* cubic BiLiMg (space group F-43m): SevenNet-0 (machine-learned potential) lowest optical phonon at the zone centre (negative if imaginary) 103.4 cm⁻¹
* trigonal VZrN2 (space group P-3m1), biaxial ε∥ = -1.5%, (0001) plane: SevenNet-l3i5 (machine-learned potential) lowest optical phonon at the zone centre (negative if imaginary) 142.8 cm⁻¹
* tetragonal Ta4CBr (space group P4mm): MACE-MPA-0 (machine-learned potential) lowest optical phonon at the zone centre (negative if imaginary) 38.81 cm⁻¹
* TaNbMoSi6 (space group P2): PET-MAD-S 1.6 (machine-learned potential) lowest optical phonon at the zone centre (negative if imaginary) 154.8 cm⁻¹
* cubic GaCu3N (space group Pm-3m): PET-OMAD-S (machine-learned potential) lowest optical phonon at the zone centre (negative if imaginary) -72.02 cm⁻¹
* fluorite-type NiSi2, biaxial ε∥ = -1.2%, (001) plane: MACE-MPA-0 (machine-learned potential) lowest optical phonon at the zone centre (negative if imaginary) 259.5 cm⁻¹
* tetragonal NbP (space group I41md), under biaxial strain of +1.5% in the (100) plane, other dimensions fixed: DFT (PBE) lowest optical phonon at the zone centre (negative if imaginary) 172.6 cm⁻¹
* hexagonal ordered Si0.5Ge0.5 (space group P63mc): DFT (PBEsol) lowest optical phonon at the zone centre (negative if imaginary) 51.14 cm⁻¹
* monoclinic AlGaInN3 (space group Cm): DFT (PBEsol) lowest optical phonon at the zone centre (negative if imaginary) 135.2 cm⁻¹
* rhombohedral CrAgTe2 (space group R3m), biaxial ε∥ = +3%, (0001) plane: DFT (PBE) lowest optical phonon at the zone centre (negative if imaginary) 52.59 cm⁻¹
* Co3Au (space group Pm-3m): DFT (PBEsol) lowest optical phonon at the zone centre (negative if imaginary) 98.65 cm⁻¹
* cubic SnAuNi2 (space group Fm-3m): DFT-LDA lowest optical phonon at the zone centre (negative if imaginary) 139.6 cm⁻¹